Simulation summary

initially clean anatase TiO₂(001) after adsorption of 7.0 HF/nm² (surface unit cell of 1.28 nm²) was studied in r2SCAN+rVV10 (remark: a rebuilt layer, which a real surface needn't reach; from a provisional projection; the starting surface has a lower form), where its mean F-Ti ICOHP for added F bonded to 2 Ti equals -3.33 eV and its ICOBI_avg (F–Ti) for added F with 2 F–Ti bonds equals 0.38.